First-principles data

FeRbCl4 (Pnma, no. 62)
functional: r2SCAN+U+rVV10
m*_DOS (electrons): 27 m0
300 K effective density of conduction-band states NC: 3.5e+21 cm^-3
splitting between the lowest CB and the next like-spin CB: 0.00 eV
hole mass: 2.2 m0
hole DOS mass mdh: 4.7 m0
valence-band effective DOS at 300 K: 2.5e+20 cm^-3